First-principles data

Zr3TaSe8 [P-3m1], (0001) surface
functional: r2SCAN+D4
surface energy σ: 0.1 J m⁻²

ZrTi2Ge [P42/n, No. 86], (101)-oriented surface
functional: r2SCAN+rVV10
surface energy σ: 2.1 J m⁻²

RuAsTe [P21/c, No. 14], (100)-oriented surface
functional: r2SCAN+rVV10
surface energy σ: 1.1 J m⁻²

chalcopyrite MgGeAs2, (100)-oriented surface
functional: GGA-PBEsol
surface energy σ: 0.7 J m⁻²

Pd5Bi2 [C2/m, No. 12], (101)-oriented surface
functional: r²SCAN
surface energy σ: 0.9 J m⁻²

MgZn2-type YRu2, (10-13)-oriented surface
functional: r2SCAN+rVV10
surface energy σ: 2.3 J m⁻²

Ba24Sr11GaO36 [Pm, No. 6], (021)-oriented surface
functional: r²SCAN
surface energy σ: 0.6 J m⁻²

YGe3 [Cmcm, No. 63], (111)-oriented surface
functional: r²SCAN
surface energy σ: 1.0 J m⁻²